First-principles data

ScGeSe3 [No. 36] | HSE06+D3 | atomic volume: 22.6 Å3/atom